Simulation summary

Compound	Case	Method	Remark	Nearest-neighbour distance from the molecule's Al to surface O [Å]	Nearest-neighbour distance from the molecule's O to surface Si [Å]	Percentage elongation of the most stretched Al-O bond of the adsorbate [%]	q_Bader of the adsorbed molecule [e]
methylated a-SiO₂ representing SiOCH, with surface densities of 2.8 nm⁻² for Si-CH₃ and 1.4 nm⁻² for OH	isopropoxodimethylaluminium adsorbed, 1.45 nm² cell	r2SCAN+rVV10	one patch of a glass that a learned potential made; the slab may have a lower form	1.84	1.77	9	0.07